Computed values

At the HSE06 level, MgAg$_{2}$GeSe$_{4}$ [I$\bar{4}$] shows a calculated bandgap of 1.58 eV.